Simulation summary

## Sr2SnS3(100) surface (space group C2/c), slab thickness = 12.6 Å
DFT (PBEsol) results
ionization potential (IP): 3.09 eV